According to PBE, a two-dimensional structure of Zr₂SnPtSe₈ (uniaxial Δa/a_0 = -1.6%, with a the shortest lattice vector) has a calculated E_gap of 0.28 eV.